## TaFe2Ni9 (P4/mmm)
r²SCAN results
shear modulus of elasticity: 109 GPa
Young's modulus: 280 GPa
transverse contraction ratio: 0.29
theoretical density: 10.1 g/cm^3
incompressibility K: 221 GPa
universal anisotropy index A^U: 0.62

## CaNbO3 (P-1)
r²SCAN results
r2SCAN band gap before spin-orbit correction: 0.99 eV

## YTaCo2Sb2 (Pmn2_1)
r²SCAN shifted to the HSE06 gap results
calculated excess of the optical onset over the energy gap: 0.15 eV
E_onset (direct absorption, α = 10/μm): 1.96 eV
absorption coefficient at 589 nm from direct transitions: 22 per μm
ideal solar cell efficiency η (thickness L = 0.5 μm, direct absorption): 28.3 %

## C10H4Cl8N2Zn (P4_2nm)
r²SCAN+rVV10 results
first-order pressure coefficient of the electronic gap: -97.0 meV/GPa
calculated dE_g/d ln V: 1.26 eV
calculated hydrostatic deformation potential of the lowest direct gap (dE/d ln V): 0.78 eV
incompressibility K: 13.0 GPa

## W2FePt (I4/mmm)
r²SCAN results
Re(ε) at 633 nm: -5.7
imaginary permittivity ε″ at 633 nm: 29

## La2Ir4AlSn3 (P-4m2)
r²SCAN results
unscreened Drude ħω_p: 3.63 eV
smallest principal Drude plasma energy ħω_p: 2.69 eV
lowest-energy plasmon: 14.52 eV
solar absorptance of an opaque sample: 45 %
daylight transmittance of a 10 nm film: 27 %
spectral extent of optical hyperbolicity: 0.00 eV

## Sc3Rh2Pd (P4/mmm)
r²SCAN results
color coordinate L*: 73
color coordinate a*: 4
CIE b*: 21
C* (CIELAB color): 21

## TlPbVCl6 (P312)
r²SCAN+U+rVV10 results
energy above the ground-state hull: 67 meV per atom
theoretical density: 4.15 g/cm^3
spin-orbit-corrected formation energy per atom: -1.283 eV/atom

## PtRh2Te6 (P-31m)
r²SCAN+rVV10 results
σ_abs/V for a small spherical nanoparticle in water at λ = 400–700 nm: 14 μm²/μm³
σ_abs/V for a small spherical nanoparticle in water at λ = 700–1350 nm: 5.0 μm²/μm³

## C5H10N10O2 (P-1)
r²SCAN+rVV10 results
carbon 2p occupation number per atom: 2.7
DOS-weighted average of E − E_VBM over occupied C 2p states: -5.06 eV
hydrogen 1s occupation number per atom: 0.7
DOS-weighted average of E − E_VBM over occupied H 1s states: -5.51 eV
oxygen 2p occupation number per atom: 4.4
DOS-weighted average of E − E_VBM over occupied O 2p states: -3.03 eV

## AgNpH2Cl8 (P-1)
r²SCAN+rVV10 results
DOS-weighted average of E − E_VBM over occupied H 1s states: -5.94 eV
chlorine 3p occupation number per atom: 5.3
DOS-weighted average of E − E_VBM over occupied Cl 3p states: -2.64 eV

## NaHg2InS4 (I-42m)
r²SCAN with spin–orbit coupling results
SOC-induced valence-band spin splitting: 0.00 meV
α (VB spin splitting): 0.10 eV Å
conduction-band spin splitting: 0.00 meV
k-linear conduction-band spin-splitting coefficient: 0.23 eV Å

## Ba4Y2Cu5PdO14 (Pmmm)
r²SCAN+U results
barium 5p occupation number per atom: 5.9
centroid of the occupied Ba 5p PDOS (EF = 0): -10.92 eV
yttrium 4d occupation number per atom: 1.2
centroid of the occupied Y 4d PDOS (EF = 0): -3.21 eV
copper 3d occupation number per atom: 9.2
centroid of the occupied Cu 3d PDOS (EF = 0): -3.78 eV

## Cu2Ge (I4/mmm)
r²SCAN results
copper 3d occupation number per atom: 9.7
centroid of the occupied Cu 3d PDOS (EF = 0): -3.54 eV
germanium 4s occupation number per atom: 1.6
centroid of the occupied Ge 4s PDOS (EF = 0): -8.80 eV
germanium 4p occupation number per atom: 3.2
centroid of the occupied Ge 4p PDOS (EF = 0): -4.29 eV

## Tl2MnI5 (P1)
HSE06 results
largest magnitude of the magnetisation integrated over one Mn-centred atomic sphere: 4.49 μ_B
largest magnitude of the magnetisation integrated over one I-centred atomic sphere: 0.10 μ_B

## NbVIrPt (Pmmm)
r²SCAN results
shortest Nb–Ir distance: 2.75 Å
shortest V–Pt distance: 2.75 Å